## CdTl4P4S [R3m]
WC results
volume: 27 Å³ per atom